compound; case; functional; remark; (+4/+2) charge transition level above the VBM of amorphous Al₂O₃ [eV]
complex of one oxygen vacancy and 2 hydrogen atoms near the a-Al₂O₃/a-SiO₂ interface; d_int = 5.2 Å (in a-Al₂O₃, from interface #1); HISS; "one site in one model; the passivant doesn't stay bonded at the defect; includes a wider rearrangement of the stack; an unsure charge correction; the same calculation in HSE06 missed its lab check"; 2.89